{"compound": "polar orthorhombic HfO2", "space_group": "Pca2_1", "system": "Hf vacancy, charge -1, spin 1/2, about C1 symmetry, nucleus: Hf with 7 O at 2.08 to 2.29 Å, 2.97 Å from the atom with the most spin", "method": "r²SCAN on HSE06 geometries", "remark": "the state is in doubt; the electron may be partly the host's own; the isotropic part lacks core polarization", "isotropic component of the ¹⁷⁷Hf hyperfine tensor [MHz]": 26.4, "¹⁷⁷Hf anisotropic hyperfine parameter b (A∥ = a + 2b) [MHz]": 3.98}